Computed values

formula & space group & method & result & measured \\
\hline
BaCrO4 & Pnma, no. 62 & r2SCAN meta-GGA & E_form -2.58 eV/atom & formation enthalpy -1446 kJ/mol (298 K) \\
Ni3AlO6 & P21/m, no. 11 & r2SCAN meta-GGA & E_form -1.54 eV/atom & - \\
Nb3Sb & Pm-3n & r2SCAN meta-GGA & r²SCAN adsorption energy of H -1.15 eV & - \\
LiLa(CN2)2 & P21/m, no. 11 & HSE06 hybrid DFT & computed smallest valence-to-conduction band separation at the same k-point 4.40 eV; computed E_g (with SOC) 4.28 eV & - \\
CaCd8Zn7Te12Se4 & P1 & HSEsol & computed E_g (with SOC) 1.47 eV; calculated density 5.61 g/cm^3; energy relative to competing phases 62 meV/atom & - \\
Pt6CuSn & Fm-3m & r2SCAN meta-GGA & calculated density 18.22 g/cm^3; energy relative to competing phases 31 meV/atom; E_coh 5.37 eV/atom; N(E_F) 0.84 per eV per atom & - \\
KCuTe2 & P42/ncm & r2SCAN+rVV10 & elastic shear modulus 11 GPa; Young's modulus E 29 GPa & - \\
BiNb3Te3 & P63/m, no. 176 & r2SCAN+rVV10 & bulk elastic modulus 68 GPa & - \\
In31ZrTe16S32 & Cm, no. 8 & r2SCAN+rVV10 & E_form -0.63 eV/atom & - \\
L12 TiPt3 & Pm-3m & r2SCAN meta-GGA & calculated density 17.44 g/cm^3; energy relative to competing phases -63 meV/atom; E_coh 6.35 eV/atom; N(E_F) 0.25 per eV per atom & - \\
AgZn2AlS4 & I-42m & HSE06 hybrid DFT & computed smallest valence-to-conduction band separation at the same k-point 3.09 eV & - \\
ZnMnGe2O6 & R3, no. 146 & HSE06 hybrid DFT & maximum local moment m_max 4.17 μB; saturation magnetisation μ_0M_s 0.00 T; energy of the lowest non-ferromagnetic order relative to the ferromagnetic state -2 meV per magnetic atom & - \\